At the GGA-PBEsol level, Ga6BAs7 in No. 160 shows a lowest optical phonon at the zone centre (negative if imaginary) of 35.83 cm⁻¹.
At the r²SCAN+D3(BJ) level, Ca3NF3 in No. 221 shows a volume of 15.5 Å³/atom.
At the LDA (VWN) level, HfAuGa in No. 187 (remark: doubtful: the cell's symmetry or starting geometry may have kept it from a lower structure) shows a density of states within about 0.4 eV of the Fermi level of 0.483 states/eV per atom.
At the r²SCAN+D3(BJ) level, InGa3Te2S2 in P3m1 (+2.25% shear strain between [1-100] and [11-20]) (remark: without LO-TO splitting) shows a highest zone-center phonon of 304 cm-1.
At the HSE level, WMoO4 in Cmmm (-2.25% uniaxial strain along [001]) shows a density of states within about 0.2 eV of the Fermi level of 0.207 states/eV per atom.
According to HSE, CaHOAt in No. 12 has a volume of 22.8 Å³/atom.
According to r²SCAN, Sr4Te2BrCl3 in No. 8 (remark: without LO-TO splitting) has a highest zone-center phonon of 183 cm-1.
According to HISS, CuAl3 in No. 13 (remark: doubtful: the k-mesh, or the interpolation on it, may be too coarse) has a density of states within about 0.2 eV of the Fermi level of 0.335 states/eV per atom.
According to vdW-DF-C09, Ba2RuRhGe2 in No. 115 has a density of states within about 0.2 eV of the Fermi level of 0.567 states/eV per atom, a shear modulus (Hill average) of 25.09 GPa, a Young's modulus (Hill average) of 62.80 GPa, an elastic constant C11 of 125.8 GPa, an elastic constant C12 of 45.91 GPa and an elastic constant C13 of 21.29 GPa.
At the MACE-MPA-0 (machine-learned potential) level, ordered NbGa0.5Al1.5 in No. 166 shows a lowest optical phonon at the zone centre (negative if imaginary) of 88.61 cm⁻¹.
According to HSE, MnRuRhGe in No. 216 has a bulk modulus of 214 GPa.
At the PET-OMat-S (machine-learned potential) level, Sr2CuAgP2 in No. 187 shows a lowest optical phonon at the zone centre (negative if imaginary) of 79.55 cm⁻¹.
In experiments on MgTe (phase not stated), the formation enthalpy is -50 kcal/mol (298 K). According to SevenNet-0 (machine-learned potential), NiAs-type MgTe has a formation energy of -0.81 eV/atom.
According to HSE, Be2CuAlS4 in No. 121 has a calculated band gap of 3.43 eV.
At the r²SCAN level, MgInZr8Au2 in No. 139 shows a lowest optical phonon at the zone centre (negative if imaginary) of 36.41 cm⁻¹.
According to revTPSS, AgCdIrH6 in No. 216 has an electron effective mass of 0.58 m_e.
At the GGA-PBEsol level, SrMg2TeO6 in No. 148 (at 5 GPa) shows a volume of 12.3 Å³/atom.
According to WC, Ga7P4As2Sb in No. 160 (remark: doubtful: it includes the strain energy of another functional's geometry) has a formation energy of -0.30 eV/atom.
At the HSE level, SrCuO6I in No. 149 shows a lowest optical phonon at the zone centre (negative if imaginary) of 121.6 cm⁻¹.
According to GGA-PBEsol, Mn3ZnC in No. 221 (-1.2% biaxial strain in the (110) plane) (remark: without LO-TO splitting) has a highest zone-center phonon of 786 cm-1.
At the GGA-PBEsol level, CaAl2Te2Se2 in No. 30 shows a hole mass (harmonic mean over directions) of 0.569 m_e, a shear modulus (Hill average) of 17.70 GPa, a Young's modulus (Hill average) of 44.86 GPa, a Poisson's ratio (Hill average) of 0.267 and a longitudinal speed of sound in a polycrystal of 3.558 km/s.
At the r²SCAN+SOC level, CrHfAs2 in P-3m1 (+2% biaxial strain in the (0001) plane) shows a density of states within about 0.4 eV of the Fermi level of 0.457 states/eV per atom, a largest spin moment on one atom of 3.282 μB and a largest orbital moment on one atom, in size of 0.017 μB.
At the PET-OMAD-S (machine-learned potential) level, WC-type ZrS (+2% biaxial strain in the (10-10) plane, other dimensions held) shows an energy relative to the unstrained cell of 14.47 meV/atom and a mean in-plane stress, positive in tension of 6.455 GPa.
At the HSE06+D3(BJ) level, WOCl4 in P-1 shows a lowest optical phonon at the zone centre (negative if imaginary) of 37.89 cm⁻¹.